Calculated properties

Within r2SCAN+rVV10, a hexagonal MnAs (10-10)/cubic NaBr (100) junction is found to have a shortest distance across the interface of 2.77 Å and a dipole potential step across the interface of 0.879 eV.

Within HSE06 + spin-orbit coupling, CdSe/MgSe, strained to InP (001) is found to have a band offset CBM(MgSe) − CBM(CdSe) of 1.30 eV, a band offset VBM(CdSe) − VBM(MgSe) of 0.919 eV, a calculated energy gap of CdSe of 1.30 eV and a calculated energy gap of MgSe of 3.52 eV.

a Sc3Ir/amorphous ZrO2 gate stack was studied in r2SCAN with HSE06 band edges (remark: a learned potential made the glass; doubtful), where its EF − Ev at the interface equals 4.35 eV.

fcc Al (111) deposited on orthorhombic Bi2TeO6 (111) was studied in r2SCAN+rVV10 with HSE06 band edges (remark: this method failed a lab check: a barrier's change between two metals on one substrate), where its Ec − EF at the interface equals 0.315 eV and its EF − Ev at the interface equals 2.65 eV.

Within r2SCAN+rVV10, a cubic NaCl (110)/hexagonal InN (11-20) junction, coincidence cell 2 is found to have an ideal work of separation of 0.750 J/m2, a shortest distance across the interface of 2.25 Å and a dipole potential step across the interface of -1.31 eV.

a rhombohedral BaTiO3 (11-20)/cubic Mg2Ge (111) junction was studied in r2SCAN+rVV10, where its ideal work of separation equals 0.988 J/m2, its shortest distance across the interface equals 1.93 Å and its dipole potential step across the interface equals 0.323 eV.

Within r2SCAN+rVV10 with HSE06 band edges, Rh(001) on SrMoO4(112) (scheelite structure) is found to have an Ec − EF at the interface of 1.46 eV.

a fcc Pt (100)/orthorhombic AlGaN2 (010) [wurtzite (10-10)] junction was studied in r2SCAN+rVV10 (remark: this method failed a lab check: work of separation), where its ideal work of separation equals 3.00 J/m2.

Within r²SCAN, PdAlO2 in R-3m is found to have a modulus of rigidity (G) of 103 GPa and a tensile modulus of 265 GPa.

Ti2ReN in R-3m was studied in r²SCAN, where its relative mass increase Δm/m0 for the first Mg uptake step equals 24.6 %.

a cubic RuAl (111)/wurtz-stannite Cu2HgSiS4 (010) junction was studied in r2SCAN+rVV10 (remark: this method failed a lab check: work of separation), where its ideal work of separation equals 2.23 J/m2.

Within r2SCAN+rVV10 with HSE06 band edges, a tetragonal HfO2 (001)/orthorhombic GeAsSe (001) stack is found to have a band offset VBM(HfO2) − VBM(GeAsSe) of -2.21 eV and a band offset CBM(HfO2) − CBM(GeAsSe) of 1.82 eV.